With DFT-HSE06, we obtain for the Ag(Si) defect in chalcopyrite CdSiAs2 (1 in every 8 substituted) (remark: doubtful: it includes the strain energy of another functional's geometry) an energy of substitution of 2.92 eV.